Calculated properties

With WC, we obtain for Ag2Ti2C in R-3m a density of states within about 0.2 eV of the Fermi level of 0.530 states/eV per atom.